Simulation summary

Compound  Space group  System  measured  Theory  Remark  Result
LaYCu2Ga2  P-3m1  on the lattice of LaYCu2Si2  -  HSE  -  DOS near E$_{F}$ (about ±0.2 eV) 0.712 states/eV per atom
Ta2W3C2N3  P3m1  -  -  GGA-PBEsol  -  intrinsic resistivity at 300 K 32.2 uOhm cm
rhombohedral LiO$_{6}$Sc$_{2}$Ta  No. 146  +0.75% isotropic strain within the (0001) plane  -  HSE  -  calculated VBM–CBM gap 5.98 eV
tetragonal CdMgO$_{4}$Zn$_{2}$  No. 119  -  -  r²SCAN  doubtful  hole effective mass m$_{h}$* harmonically averaged over directions 0.692 m0
cubic Ba$_{2}$IrO$_{6}$Zn  No. 225  +1% isotropic strain within the (001) plane  -  r²SCAN  not the ground state  volumetric mass density 7.796 g/cm³; mean nearest-neighbour (NN) spacing 2.139 Å; shortest O nearest-neighbour distance 1.939 Å; maximum distance from O to its first-shell neighbors 2.143 Å; out-of-plane strain ε$_{⊥}$ for the (001) orientation -1.106 %
L12 Pd$_{3}$Ti  No. 221  ε$_{biax}$ = +1.5% in the (111) plane, all other strains zero  -  OFR2  doubtful: the average over energy may be far from the value at the Fermi level itself, and can even change the other way  DOS near E$_{F}$ (about ±0.2 eV) 0.535 states/eV per atom
SnGe  Pmma  -  -  r²SCAN  metallic, and in good metals electrons carry most of the heat; the lattice part leaves out scattering by electrons, so may be too high  min. optical phonon freq. at Γ (imag. as negative) 53.29 cm-1; mean phonon thermal conductivity κ$_{ph}$ at a temperature of 300 K 21.63 W/(m K); mean phonon thermal conductivity κ$_{ph}$ at room temperature, excluding phonon-isotope scattering 23.11 W/(m K)
tetragonal As$_{4}$CuHf$_{2}$  No. 115  -  -  HSE  -  calculated VBM–CBM gap 0.00 eV
tetragonal Si$_{2}$TiZr$_{2}$  No. 127  -  -  GGA-PBEsol  -  min. optical phonon freq. at Γ (imag. as negative) 126.5 cm-1; 300 K lattice-scattering resistivity in the basal plane 44.88 uOhm cm; phonon-induced electrical resistivity in the c direction at room temperature 42.85 uOhm cm; EPC constant λ 0.363; electron mean free path λ (300 K) 3.636 nm
rhombohedral LiSSeY  No. 160  -  -  TPSS  -  electron effective mass m* 0.44 m0
cubic Hf$_{3}$NTa  No. 221  -  -  rev-vdW-DF2  -  formation energy per atom -0.77 eV atom⁻¹
zincblende magnesium selenide  No. 216  +0.8% isotropic strain within the (001) plane  unstrained MgSe (zinc blende, F-43m): band gap = 4.05 eV (300 K)  GLLB-SC  -  calculated minimum direct energy gap 4.947 eV